With LAK on r2SCAN geometries, we obtain for a Zn atom (bonded to 5 O; to 4 O without the defect; 2.62 Å from the defect) at interstitial H (charge -1; as a hydroxyl; nearest metals Ga at 2.6 Å, Zn at 2.6 Å, Zn at 2.8 Å, In at 2.9 Å and In at 3.1 Å) in amorphous InGaZnO4 (remark: such values missed their lab check; a learned potential made the glass; metals trap two of the electrons, and in HSE06 such forms are almost never as stable as charge +1) a ⁶⁷Zn NMR quadrupolar coupling parameter C_Q of 17.3 MHz.